When a neutral In-on-Al antisite (site 2 of 4) in In2Al4NAs5 (P3m1) (36-atom cell, from the pure elements) is calculated with PBEsol, the defect formation enthalpy ΔH_f is 0.63 eV.

When a neutral arsenic antisite on the niobium site (site 1 of 2) in trigonal niobium molybdenum arsenide NbMoAs2 (P-3m1) (32-atom cell, from the pure elements) is calculated with PBE (remark: doubtful: it includes the strain energy of another functional's geometry), the defect formation enthalpy ΔH_f is 3.39 eV.

When a neutral missing titanium atom in monoclinic titanium tantalum niobium carbide TiTa2NbC4 (P2/m) (32-atom cell, from the pure elements) is calculated with PET-OMAD-S (machine-learned potential), the defect formation enthalpy ΔH_f is 5.80 eV.

When a neutral O vacancy (site 6 of 6) in HfZr3O8 (Amm2) (24-atom cell, from the pure elements) is calculated with PBE (remark: doubtful: it includes the strain energy of another functional's geometry), the defect formation enthalpy ΔH_f is 6.08 eV.

When a neutral hafnium antisite on the zirconium site in trigonal hafnium zirconium selenide Hf2ZrSe6 (P-3m1) (36-atom cell, from the pure elements) is calculated with PBE+D3(BJ), the defect formation enthalpy ΔH_f is 0.02 eV.

We ran PBEsol on a neutral tin antisite on the silicon site (site 1 of 7) in triclinic SnGe4Si7 (P1) (24-atom cell, from the pure elements) (remark: doubtful: it includes the strain energy of another functional's geometry) and found that its defect formation enthalpy ΔH_f is 0.45 eV.

When the neutral vacancy in cubic Pd (Fm-3m) (27-atom cell, from the pure elements) is calculated with PBEsol (remark: doubtful: it includes the strain energy of another functional's geometry), the defect formation enthalpy ΔH_f is 1.81 eV. When Pd (fcc, Fm-3m) is measured, the vacancy formation energy is 1.85 eV.

We ran PBE on a neutral zinc antisite on the lanthanum site in rhombohedral zinc lanthanum titanium oxide ZnLa2TiO6 (R-3) (30-atom cell, from the pure elements) and found that its defect formation enthalpy ΔH_f is 7.67 eV.

When a neutral missing silicon atom (site 2 of 4) in monoclinic palladium nickel silicide PdNi3Si4 (Pm) (32-atom cell, from the pure elements) is calculated with LDA (remark: doubtful: it includes the strain energy of another functional's geometry), the defect formation enthalpy ΔH_f is 2.13 eV.

We ran BLYP+D3 on a neutral missing magnesium atom (site 1 of 2) in monoclinic ordered Mg0.5Zn0.5O (Cm) (36-atom cell, from the pure elements) (remark: doubtful: it includes the strain energy of another functional's geometry) and found that its defect formation enthalpy ΔH_f is 9.06 eV.

We ran PBE+D3(BJ) on neutral interstitial lithium in monoclinic NbS2Cl2 (C2/m) (30-atom cell, from the pure elements) and found that its defect formation enthalpy ΔH_f is -1.04 eV.

We ran PBE on a neutral missing nitrogen atom in trigonal vanadium molybdenum nitride VMoN2 (P-3m1) (36-atom cell, from the pure elements) and found that its defect formation enthalpy ΔH_f is 2.17 eV.

We ran SevenNet-0 (machine-learned potential) on a neutral missing phosphorus atom (site 3 of 3) in a sheet of GeP (36-atom cell, Ge-rich) and found that its defect formation enthalpy ΔH_f is 0.73 eV.

We ran RPBE on a neutral missing scandium atom (site 4 of 4) in monoclinic yttrium scandium aluminum nitride YSc4Al2N7 (Cm) (42-atom cell, from the pure elements) (remark: doubtful: it includes the strain energy of another functional's geometry) and found that its defect formation enthalpy ΔH_f is 8.31 eV.

We ran PBE+D3(BJ) on a neutral silicon antisite on the tin site (next to 4 Ge) in monoclinic ordered Sn0.2Si0.3Ge0.5 (Cm) (30-atom cell, from the pure elements) (remark: doubtful: it includes the strain energy of another functional's geometry) and found that its defect formation enthalpy ΔH_f is -0.16 eV.

When a neutral missing antimony atom (next to 4 Ga) in tetragonal indium gallium antimonide InGa2Sb3 (I-4m2) (30-atom cell, from the pure elements) is calculated with PBEsol, the defect formation enthalpy ΔH_f is 2.99 eV.

We ran PBEsol on a neutral zirconium antisite on the vanadium site in C15 V2Zr (24-atom cell, V-rich) and found that its defect formation enthalpy ΔH_f is 0.50 eV.

We ran PBEsol on a neutral missing zinc atom in orthorhombic ordered Mg0.75Zn0.25O (Cmmm) (32-atom cell, from the pure elements) and found that its defect formation enthalpy ΔH_f is 5.32 eV.

When a neutral magnesium antisite on the lithium site (site 1 of 6) in hexagonal intermetallic Li11Mg (P-6m2) (48-atom cell, Li-rich) is calculated with PW91 (remark: doubtful: it includes the strain energy of another functional's geometry), the defect formation enthalpy ΔH_f is -0.10 eV.

We ran PBEsol on a neutral missing nitrogen atom (next to 2 Al, 2 In and 2 Sc) in monoclinic scandium indium aluminum nitride Sc2InAl3N6 (Cm) (36-atom cell, from the pure elements) and found that its defect formation enthalpy ΔH_f is 2.88 eV.

When a neutral missing nitrogen atom (site 8 of 8) in monoclinic ordered Ge0.5Si2.5N4 (Pm) (28-atom cell, from the pure elements) is calculated with PBEsol (remark: doubtful: it includes the strain energy of another functional's geometry), the defect formation enthalpy ΔH_f is 5.59 eV.

When a neutral missing nitrogen atom (next to 1 Si) in hexagonal ordered Sn1.5Si1.5N4 (P-6) (28-atom cell, from the pure elements) is calculated with LDA (remark: doubtful: it includes the strain energy of another functional's geometry), the defect formation enthalpy ΔH_f is 2.21 eV.

We ran PET-OMat-S (machine-learned potential) on a neutral missing tin atom in cubic intermetallic MgCu4Sn (F-43m) (24-atom cell, from the pure elements) and found that its defect formation enthalpy ΔH_f is 1.79 eV.

When a neutral molybdenum antisite on the tungsten site in monoclinic ordered W0.5Mo0.5O3 (Pm) (32-atom cell, from the pure elements) is calculated with PET-MAD-S 1.6 (machine-learned potential) (remark: doubtful: it includes the strain energy of another functional's geometry), the defect formation enthalpy ΔH_f is 0.83 eV.